Formula; Symmetry; System; Method; Remark; EA [eV]
Zr2Pt2GeSi; R3m; (11-20) surface, 4.4 Å film; GGA-PBE; -; 3.83
SbGaSe2Te; R3m; freestanding sheet, 1-layer; PBE+D3(BJ); doubtful; 4.31